DFT results

BaAl2NbO6 (I-42m), at 2 GPa; r²SCAN; change in volume -1.023 %
In2Al5As4P3 (R3m), at 2 GPa; HSE06; change in volume -2.480 %
InAl5As3P3 (P3m1), at 6 GPa; HSE06; change in volume -6.391 %
La2NiSnO6 (P4/mmm), at 6 GPa; r²SCAN; change in volume -3.115 %
rhombohedral C₃GeSi₃ (R3m), at 10 gigapascals; r²SCAN; change in volume -6.998 %
rhombohedral Al₃As₂In₄P₅ (R3m), at 4 gigapascals; HSE06; change in volume -4.769 %
rhombohedral AlAsGa₆Sb₆ (R3m), at 1 gigapascals; r²SCAN; change in volume -1.714 %
trigonal MoPd₂Ti₃ (P-3m1), at 12 gigapascals; r²SCAN; change in volume -5.839 %
trigonal MgS₄Se₂Zn₅ (P3m1), at 3 gigapascals; HSE06; change in volume -4.225 %
trigonal Al₆AsNP₄ (P3m1), at 8 gigapascals; HSE06; change in volume -7.035 %
tetragonal Fe₃Mn₃Ni₂Pt₂ (P4mm), at 1.5 gigapascals; PBEsol; change in volume -0.794 %
Al6Si5 (R-3c), at 20 GPa; HSE06; change in volume -15.78 %
beta-InSe (P63/mmc), at 0.5 GPa; HSE06+D3; change in volume -2.436 %
tetragonal Co₂Fe₄NiPd (P4mm), at 6 gigapascals; PBEsol; change in volume -2.653 %
Si7Ge2Sn5 (R3m), at 1 GPa; r²SCAN; change in volume -1.430 %
tetragonal Co₇IrTi₈ (I4/mmm), at 4 gigapascals; r²SCAN; change in volume -2.208 %